Simulation summary

PET-OMat-S (machine-learned potential) gives zinc-blende AlAs (No. 216) (ε_[111] = -2%, uniaxial) an energy relative to the unstrained cell of 3.608 meV/atom and a uniaxial stress, positive in tension of -2.463 GPa.
SevenNet-l3i5+D3(BJ) (machine-learned potential) gives ordered In$_{0.5}$Ga$_{0.5}$N (No. 115) ((110) in-plane biaxial strain of +2%) an energy relative to the unstrained cell of 5.279 meV/atom and a mean in-plane stress, positive in tension of 3.076 GPa.
PET-OMAD-S (machine-learned potential) predicts that cubic ZnS ((001) in-plane biaxial strain of +2%) has an energy relative to the unstrained cell of 4.148 meV/atom and a mean in-plane stress, positive in tension of 1.723 GPa.
PBEsol gives InAl$_{2}$P$_{2}$As (No. 119) ((001) in-plane biaxial strain of -3%) an energy relative to the unstrained cell of 14.64 meV/atom and a mean in-plane stress, positive in tension of -3.525 GPa.
MACE-MPA-0+D3(BJ) (machine-learned potential) predicts that cristobalite-type BPO4 (I-4) (+2% biaxial strain in the (100) plane) has an energy relative to the unstrained cell of 5.043 meV/atom and a mean in-plane stress, positive in tension of 3.695 GPa.
PET-MAD-S 1.6 (machine-learned potential) gives 3C-SiC (F-43m) (+0.8% uniaxial strain along [110]) an energy relative to the unstrained cell of 0.808 meV/atom and a uniaxial stress, positive in tension of 3.216 GPa.
Stillinger-Weber (force field) gives zinc-blende CdSe (F-43m) (-0.8% biaxial strain in the (001) plane) an energy relative to the unstrained cell of 1.049 meV/atom and a mean in-plane stress, positive in tension of -0.767 GPa.
GFN1-xTB (tight binding) gives InAl$_{2}$PAs$_{2}$ (No. 156) (uniaxial [1-100] strain of -2.25%, laterally clamped) an energy relative to the unstrained cell of 2.753 meV/atom and a uniaxial stress, positive in tension of -1.435 GPa.